DFT results

[PET-OMAD-S (machine-learned potential)] C3 N6 Sc1 Y1 [No. 8], 1/1 SL: volume = 11.6 Å³/atom
[PET-OMAD-S (machine-learned potential)] Al4 Cu1 Ir1 [No. 59], 2/2 SL: bulk modulus = 106 GPa
[DFT (r2SCAN)] Au1 Ni4 Sc1 [No. 216]: energy of formation = -0.38 eV/atom
[DFT (r2SCAN)] hexagonal tungsten carbide: lattice constant a = 2.917 Å, lattice constant c = 2.840 Å, density = 15.54 g/cm³, mean distance to the nearest neighbour = 2.203 Å, mean distance from W to its 6 nearest neighbours = 2.203 Å; vs measured: a = 2.906, c = 2.838 Å (hexagonal, X-ray diffraction), density = 15.6 g/cm³ (hexagonal)